| Compound | Case | Method | Remark | per-cell infrared absorption intensity summed over x and y in the surface plane [km/mol] |
|---|---|---|---|---|
| clean Ge(001)-2×1 | band of the Si-C stretch of CH3 bonded to Si (mixed with the wag of SiH2 bonded to C and Ge; one mode per cell) at the reacting site after the step SiH3CH3(g) → SiH2CH3* + H* (at the two atoms of one dimer (bare Ge and bare Ge)), 2.6 nm² cell | DFT-PBEsol | not checked against measurements; the product may have lower forms; rough, from few k-points | 13 |